Calculated properties

CsTeF$_{5}$ (caesium pentafluorotellurate(IV)) (No. 1) / HSE06 / calculated bandgap 6.79 eV
Rb2LiCoF6 (Fm-3m) / r²SCAN+U / calculated bandgap 2.39 eV
SnZr$_{2}$B (No. 194) / r²SCAN+rVV10 / calculated bandgap 0.00 eV
HgLi$_{4}$P$_{2}$ (No. 71) / HSE06 / calculated bandgap 1.29 eV
wolframite-type InVO4 (P2/c) / HSE06 / calculated bandgap 3.04 eV
S3O8 (P1) / HSE06 / calculated bandgap 4.76 eV
BeRh$_{2}$H$_{2}$ (No. 139) / r2SCAN / calculated bandgap 0.00 eV
antifluorite dilithium oxide / HSE06 / calculated bandgap 6.65 eV [measured: band gap = 8.0 eV (single crystal)]
α-lithium alanate (No. 14) / GW (G0W0@r²SCAN) / calculated bandgap 7.44 eV
SrGe$_{2}$B$_{2}$O$_{8}$ (No. 62) / r2SCAN / calculated bandgap 4.69 eV
Rb$_{3}$BrF$_{2}$ (No. 164) / HSE06 / calculated bandgap 5.16 eV
CrSe (chromium monoselenide) (No. 129) / HSE06 / calculated bandgap 0.77 eV